DFT results

Calculations on tetragonal PtNi$_2$Ga (space group #119) with HSE yield a density of states N(E) averaged over approximately E$_F$ ± 0.4 eV of 0.739 states/eV per atom. With HSE, we obtain for a Si atom occupying an Al lattice site in L21 Co$_2$FeAl (1/8 substitution) (remark: doubtful) a density of states N(E) averaged over approximately E$_F$ ± 0.4 eV of 0.262 states/eV per atom and a spin polarization near the Fermi level of 1.34 %. Calculations on monoclinic Ba$_3$Ca (space group #12) with LDA yield a density of states N(E) averaged over approximately E$_F$ ± 0.4 eV of 1.443 states/eV per atom. With r²SCAN, we obtain for a neutral native Sc interstitial in tetragonal Sc$_4$SbTe$_3$ (space group #139) (supercell of 32 atoms) a density of states N(E) averaged over approximately E$_F$ ± 0.4 eV of 0.703 states/eV per atom. With SCAN+rVV10, we obtain for Pt substituting for Au in MnPd9Au2 (space group P4/mmm) (1 in 8) a density of states N(E) averaged over approximately E$_F$ ± 0.4 eV of 0.975 states/eV per atom, a spin polarization near the Fermi level of -17.82 %, a total magnetic moment per cell of 27.39 μB and a largest local magnetic moment (spin contribution) of 4.150 μB. Calculations on tetragonal CrPd$_6$In (space group #123) with MVS yield a density of states N(E) averaged over approximately E$_F$ ± 0.4 eV of 0.872 states/eV per atom and a largest local magnetic moment (spin contribution) of 3.518 μB. With GGA-PBEsol, we obtain for Sn5Se6 (space group C2/m) a density of states N(E) averaged over approximately E$_F$ ± 0.4 eV of 0.410 states/eV per atom, a G$_{VRH}$ of 19.70 GPa, a Young's modulus (Voigt–Reuss–Hill average) of 51.41 GPa and a VRH Poisson's ratio of 0.305. With r²SCAN+D3(BJ)-ATM, we obtain for tetragonal Y$_3$Pt$_{12}$Ga (space group #123) a density of states N(E) averaged over approximately E$_F$ ± 0.4 eV of 0.600 states/eV per atom. Calculations on a Fe atom occupying a Ga lattice site in tetragonal AuGa$_2$Se$_4$ (space group #111) (1/8 substitution) with HSE yield a density of states N(E) averaged over approximately E$_F$ ± 0.4 eV of 0.280 states/eV per atom. Calculations on an Al atom occupying a Si lattice site in tetragonal TiNi$_2$Si$_2$ (space group #139) (Al doping level: 10%) with GGA-PBEsol yield a density of states N(E) averaged over approximately E$_F$ ± 0.4 eV of 0.704 states/eV per atom. Calculations on a neutral Y-on-In antisite defect (next to 6 Pd) in trigonal YPtPdIn (space group #164) (supercell of 32 atoms) with HSE yield a density of states N(E) averaged over approximately E$_F$ ± 0.4 eV of 0.437 states/eV per atom. With rVV10, we obtain for an As atom occupying a S lattice site (site 2 of 3) in monoclinic NbW$_3$S$_3$Se$_5$ (space group #6) (1/6 substitution) a density of states N(E) averaged over approximately E$_F$ ± 0.4 eV of 0.442 states/eV per atom.